| Crystal | Space group | System | Theory | Remark | Result |
|---|---|---|---|---|---|
| AgAuPbO2 | C2/c | - | r²SCAN | - | direction-averaged hole mass mh (harmonic mean) 0.580 m0; Hill shear modulus 15.39 GPa; Young's modulus E in the Hill approximation 42.06 GPa; ν_VRH 0.366; speed of sound (longitudinal, polycrystalline) 2.690 km s⁻¹ |
| BaSrGe₂Se₄ | P2/m | - | HSE | doubtful | direction-averaged hole mass mh (harmonic mean) 0.585 m0 |
| Cs₂ZnCl₃F₂ | Amm2 | ε_[010] = +0.5%, uniaxial | r²SCAN | - | unit-cell parameter a 4.287 angstrom; unit-cell parameter b 9.485 angstrom; unit-cell edge length c 10.77 angstrom; mass density 3.605 g/cm3; average distance from each atom to its closest neighbor 2.398 angstrom; shortest Zn nearest-neighbour distance 1.935 angstrom |
| C₆H₁₆O₁₄ | P-1 | under 4 GPa | vdW-DF | - | calculated energy gap 5.67 eV |
| YLuSi₂O₇ | C2 | - | MACE-MPA-0 (machine-learned potential) | - | atomic volume 13.1 Å³/atom |
| C₂H₈N₄O₃ | P2₁/c | under 2 GPa | TASK | doubtful | direction-averaged hole mass mh (harmonic mean) 3.548 m0 |
| β-oxygen | R-3m | - | CHGNet 0.3.0+D3(BJ) (machine-learned potential) | doubtful: it relaxed to a cell whose proportions differ from the given one's by over 8% | atomic volume 21.0 Å³/atom |
| Nb₂MoS₂Se₄ | P3m1 | - | rev-vdW-DF2 | - | unit-cell parameter a 3.349 angstrom; unit-cell edge length c 19.59 angstrom; mass density 5.777 g/cm3; average distance from each atom to its closest neighbor 2.543 angstrom; shortest S nearest-neighbour distance 2.454 angstrom; longest S bond length in the first coordination shell 2.456 angstrom |
| AlMnNi₂C | P4/mmm | - | HSE | - | DOS within ~0.2 eV of EF 0.295 states/eV per atom; spin polarization near EF -1.27 %; maximum site-projected spin moment 3.218 μB |
| KLaCl4 | P4/mmm | - | LDA+SOC | - | Hill shear modulus 16.24 GPa; Young's modulus E in the Hill approximation 42.39 GPa; elastic modulus C11 70.04 GPa; elastic modulus C12 38.11 GPa; elastic modulus C13 18.84 GPa |
| Ti₂Ru₄Ni₂Al₃Si | I4mm | -1% biaxial strain parallel to (001) | LDA | - | DOS within ~0.4 eV of EF 0.402 states/eV per atom |
| YbAu₃B₂ | P6/mmm | - | MACE-MPA-0 (machine-learned potential) | doubtful: it relaxed to a cell whose proportions differ from the given one's by over 8% | bulk modulus B0 117 GPa |